| Crystal | Symmetry | System | Method | Result |
|---|---|---|---|---|
| monoclinic SrPd<sub>2</sub>Zn | C2/m | - | BEEF-vdW | electronic density of states near the Fermi level (within about 0.4 eV) 0.338 states/eV per atom |
| tetragonal MgSc<sub>2</sub>Zr | P4/mmm | Zr-site Hf (Hf<sub>Zr</sub>), substitution level 1/8 | HSE06 | electronic density of states near the Fermi level (within about 0.4 eV) 0.747 states/eV per atom |
| L10 titanium aluminide | - | Al-site Cd (Cd<sub>Al</sub>), substitution level 1/16 | r2SCAN+rVV10 | electronic density of states near the Fermi level (within about 0.4 eV) 0.833 states/eV per atom |
| tetragonal MgRuAs | P4/nmm | Ru-site Co (Co<sub>Ru</sub>), substitution level 1/8 | TM | electronic density of states near the Fermi level (within about 0.4 eV) 0.510 states/eV per atom |
| 211 MAX phase Ta<sub>2</sub>AlC | - | Al-site Ni (Ni<sub>Al</sub>), substitution level 1/8 | HSE06 | electronic density of states near the Fermi level (within about 0.4 eV) 0.310 states/eV per atom |
| LaRuSn3 | I4mm | Sb substituting for Sn (6-fold site), 1 in 15 | OFR2 | electronic density of states near the Fermi level (within about 0.4 eV) 0.441 states/eV per atom |
| orthorhombic AlFe<sub>9</sub>Si<sub>6</sub> | Amm2 | small pair separation | r2SCAN | electronic density of states near the Fermi level (within about 0.4 eV) 0.577 states/eV per atom; spin polarization near the Fermi level -50.44 %; maximum local spin moment 2.411 μ_B |
| tetragonal Ni<sub>4</sub>InSn<sub>6</sub> | I-42m | - | BEEF-vdW | electronic density of states near the Fermi level (within about 0.4 eV) 0.519 states/eV per atom |
| orthorhombic SnSi<sub>2</sub>Ge<sub>3</sub>C<sub>2</sub> | Pmm2 | - | r2SCAN | electronic density of states near the Fermi level (within about 0.4 eV) 0.268 states/eV per atom |
| brownmillerite Sr<sub>2</sub>MnGaO<sub>5</sub> | - | neutral Cu in an interstitial position (Cu<sub>i</sub>), calculated in a cell of 36 atoms | HSE06 | electronic density of states near the Fermi level (within about 0.4 eV) 0.032 states/eV per atom; spin polarization near the Fermi level 100 %; total spin magnetic moment of the cell 17 μ_B; maximum local spin moment 3.769 μ_B |
| orthorhombic Ru<sub>6</sub>Al<sub>5</sub>P | Immm | - | r2SCAN+D3(BJ)-ATM | electronic density of states near the Fermi level (within about 0.4 eV) 0.543 states/eV per atom |
| orthorhombic Y<sub>6</sub>Zn<sub>5</sub>Al | Cmmm | neutral Zn vacancy (V<sub>Zn</sub>) (site 3 of 3), calculated in a cell of 36 atoms | BEEF-vdW | electronic density of states near the Fermi level (within about 0.4 eV) 0.880 states/eV per atom |
| AgCu7 | Cmmm | neutral Cu vacancy (site 3 of 3), 32-atom cell | HSE12 | electronic density of states near the Fermi level (within about 0.4 eV) 0.214 states/eV per atom |
| orthorhombic Ta<sub>5</sub>NbMo<sub>6</sub> | Immm | - | rev-vdW-DF2 | electronic density of states near the Fermi level (within about 0.4 eV) 0.752 states/eV per atom |
| tetragonal MgZr<sub>2</sub>In | P4/mmm | Mg-site Zn (Zn<sub>Mg</sub>), substitution level 1/8 | SOGGA | electronic density of states near the Fermi level (within about 0.4 eV) 0.842 states/eV per atom |
| tetragonal HfZr<sub>2</sub>CN<sub>2</sub> | I4/mmm | - | rev-vdW-DF2 | electronic density of states near the Fermi level (within about 0.4 eV) 0.259 states/eV per atom |